Formula; Symmetry; System; Theory; Remark; Result
PtIr; R-3m; V_Ir migration, path: the easiest; r2SCAN on a learned potential's paths; -; diffusion barrier 2.06 eV
wurtzite zinc oxide; -; F diffusing interstitially, 1- charge state; CCSD(T) embedded in RPA+; this method missed its lab check; Em in the (0 0 1) plane 0.87 eV
YSb3O9; P2_1/m; V_Y migration, ion charge: 3, path: the easiest; r2SCAN on a learned potential's paths; -; diffusion barrier 3.87 eV
Bi2CuO4; P4/ncc; O migration by the vacancy mechanism, charge: -2, path: the easiest; r2SCAN on a learned potential's paths; -; diffusion barrier 0.68 eV